DFT results

optB88-vdW//rev-vdW-DF2 run on reaction AlH3(N(CH3)3)* → AlH2(N(CH3)3)* + H* on Al-terminated γ-TiAl(110) precovered with 3.7 N(CH3)2 per nm², slab area 1.37 × 10⁻¹⁴ cm² per cell (remark: the same calculation in rev-vdW-DF2 missed its lab check on clean surfaces' barriers; the layer rearranges into a higher form than its reference, and a lower one may exist; an adsorbed state may be short-lived) finished: intrinsic activation energy of the surface step, from the adsorbed reactant = 0.03 eV
r2SCAN+rVV10 on rev-vdW-DF2 geometries run on bare Al(111) surface, ordered monolayer of the amine C6H7N (R-NH2 → RNH2*, R = phenyl), coverage 4.15 molecules nm⁻², 2 per surface cell (remark: this kind of calculation missed its lab check; such changes were mostly too negative; a thicker slab binds a little more weakly; not every molecule is bonded to the surface) finished: work function shift ΔΦ on coating = -1.48 eV